Computed values

r2SCAN meta-GGA predicts that the point defect $\mathrm{v_{V}}^{0}$ (site 1 of 5) in V$_{11}$Ir (C2/m) (24-atom supercell) has a density of states N(E) averaged over approximately E$_{F}$ ± 0.4 eV of 1.239 states/eV per atom.